Computed values

Within G0W0+BSE, CaTi2O4-type magnesium aluminate (+1% strain applied along the [001] axis) is found to have a n(589 nm) with excitonic effects of 1.768. In experiments on unstrained MgAl2O4 (spinel, Fd-3m), the refractive index is 1.72 (visible light). Within HSE06+BSE, Mg2LaTaO6 (space group C2/m) is found to have a n(589 nm) with excitonic effects of 2.110. Within HSE06+BSE, orthorhombic-II hafnium oxide is found to have a n(589 nm) with excitonic effects of 2.344. In the lab, HfO2 (phase not stated) shows a refractive index of 1.95 (infrared). LaYO3 (space group P-3m1) (-1% uniaxial strain along [0001]) was studied in HSE06+BSE, where its n(589 nm) with excitonic effects equals 2.163. Within HSE06+BSE, tetragonal GaBN2 (space group P-4m2) is found to have a n(589 nm) with excitonic effects of 2.339. Within HSE06+BSE, rhombohedral MgGa2HfO6 (space group R3) (uniaxial ε_[11-20] = +2.4%, ε_⊥ = 0) is found to have a n(589 nm) with excitonic effects of 2.086. orthorhombic barium zincate (space group Cmcm) (-1.5% biaxial strain parallel to (001)) was studied in HSE06+BSE, where its n(589 nm) with excitonic effects equals 2.119. Within HSE06+BSE, HfSi2GeO8 (space group Cmm2) is found to have a n(589 nm) with excitonic effects of 2.005. Within HSE06+BSE, hexagonal CaAlPO (space group P63mc) (in the unit cell of CaAlAsO) is found to have a n(589 nm) with excitonic effects of 2.645. Within HSE06+BSE, Ba2ZrGeO6 (space group Fm-3m) (on the lattice of Ba2ZrSnO6) is found to have a n(589 nm) with excitonic effects of 2.191. LaSbO4 (space group C2/c) was studied in HSE06+BSE, where its n(589 nm) with excitonic effects equals 2.103. orthorhombic ordered Al0.8Ga0.2N (space group Immm) (-1.2% biaxial strain parallel to (001)) was studied in HSE06+BSE, where its n(589 nm) with excitonic effects equals 2.326.